Simulation summary

KCu3Co4Mn2O12 in P321; r2SCAN+U (remark: the magnetic order is undecided); magnetic moment: 0.3 μ_B/atom